We ran HSE06 on r²SCAN geometries on B on Si's site at the C core of the 30° Shockley partial in SiC (space group F-43m) (Burgers vector 1/6⟨112⟩, line along ⟨110⟩, glide plane (111), core structure: glide set, with its core atoms paired along the line, one defect per 12.3 Å of line) (remark: the same calculation in r2SCAN missed its lab check in Si) and found that its dislocation binding energy of the defect with charge -1, positive if attractive is 0.34 eV, its dislocation binding energy of the defect with charge +1, positive if attractive is 1.74 eV and its dislocation binding energy of the defect with charge 0, positive if attractive is 0.81 eV.